Simulation summary

A defect pair of substitutional C on the O site and substitutional Hf on the Al site in sapphire (Al₂O₃) (charge 0, C1 symmetry, local vibrational mode: the only one) was studied in DFT-r2SCAN, where its share of the mode's kinetic energy (on the defect's C) equals 0.76, its share of the mode's kinetic energy (on an Al 1.91 Å from the defect's C) equals 0.07, its share of the mode's kinetic energy (on an Al 1.93 Å from the defect's C) equals 0.02 and its angle of the motion from the c axis (for the defect's C) equals 42 degrees.

Substitutional Na on the In site in cubic In₂O₃ (charge -2, S6 symmetry, local vibrational mode: the only one, 2-fold degenerate, in a phonon gap) was studied in DFT-r2SCAN (remark: may lie within the host's longitudinal optical band), where its share of the mode's kinetic energy (on the defect's Na) equals 0.50.

Within DFT-r2SCAN, a defect pair of substitutional N on the C site and N at an interstitial site in 4H-SiC (P6₃mc, no. 186) (4H polytype, charge +1, Cs symmetry, local vibrational mode: the highest of 5, mainly a stretch of C-N) is found to have a share of the mode's kinetic energy (on a C 1.39 Å from the defect's N) of 0.54, a share of the mode's kinetic energy (on the defect's N nearest to C) of 0.45 and an angle of the motion from the c axis (for the defect's N nearest to C) of 53 degrees.

Within DFT-r2SCAN, a defect pair of substitutional B on the In site and H at an interstitial site in zinc-blende InP (charge +1, C3v symmetry, local vibrational mode: the 8th highest of 10, in a phonon gap) is found to have a share of the mode's kinetic energy (on a P 1.97 Å from the defect's B, the highest in share of 3 such) of 0.23, a share of the mode's kinetic energy (on a P 1.97 Å from the defect's B, the 2nd highest in share of 3 such) of 0.18, a share of the mode's kinetic energy (on a P 1.97 Å from the defect's B, the 3rd highest in share of 3 such) of 0.15, a share of the mode's kinetic energy (on the defect's B) of 0.14 and a share of the mode's kinetic energy (on a P 1.42 Å from the defect's H) of 0.09.

Within DFT-r2SCAN, a defect pair of substitutional Si on the Hf site and interstitial O in ferroelectric orthorhombic HfO₂ (charge 0, C1 symmetry, local vibrational mode: the only one, mainly a stretch of O-O) (remark: the structure may be metastable in r2SCAN) is found to have a share of the mode's kinetic energy (on the defect's O) of 0.53 and a share of the mode's kinetic energy (on an O 1.43 Å from the defect's O) of 0.45.

Within DFT-r2SCAN, interstitial O in cubic Y₂O₃ (charge +2, C1 symmetry, local vibrational mode: the highest of 2) is found to have a share of the mode's kinetic energy (on the defect's O) of 0.54, a share of the mode's kinetic energy (on an O 1.47 Å from the defect's O, the higher in share of 2 such) of 0.25, a share of the mode's kinetic energy (on an O 1.47 Å from the defect's O, the lower in share of 2 such) of 0.20 and an angle of the motion from a ⟨110⟩ direction (for the defect's O) of 18 degrees.

Interstitial O in wurtzite GaN (P63mc) (charge -2, C3v symmetry, local vibrational mode: the 2nd highest of 3 found about its light atoms, in a phonon gap) was studied in DFT-r2SCAN, where its share of the mode's kinetic energy (on the defect's O) equals 0.47, its share of the mode's kinetic energy (on a Ga 1.90 Å from the defect's O, the highest in share of 3 such) equals 0.08, its share of the mode's kinetic energy (on a Ga 1.90 Å from the defect's O, the 2nd highest in share of 3 such) equals 0.08, its share of the mode's kinetic energy (on a Ga 1.90 Å from the defect's O, the 3rd highest in share of 3 such) equals 0.08, its share of the mode's kinetic energy (on a nearby N, the highest in share of 3 such) equals 0.03 and its share of the mode's kinetic energy (on a nearby N, the 2nd highest in share of 3 such) equals 0.03.

Within DFT-r2SCAN, a defect pair of substitutional Si on the Zr site and an O vacancy defect in monoclinic ZrO₂ (P2₁/c, no. 14) (charge +2, at a 4-fold site of O and a 3-fold site of O, C1 symmetry, local vibrational mode: the 2nd highest of 2) (remark: may lie within the host's longitudinal optical band) is found to have a share of the mode's kinetic energy (on the defect's Si) of 0.31, a share of the mode's kinetic energy (on an O 1.67 Å from the defect's Si) of 0.31, a share of the mode's kinetic energy (on an O 1.66 Å from the defect's Si) of 0.12, a share of the mode's kinetic energy (on an O 1.69 Å from the defect's Si, the higher in share of 2 such) of 0.05 and a share of the mode's kinetic energy (on an O 1.69 Å from the defect's Si, the lower in share of 2 such) of 0.04.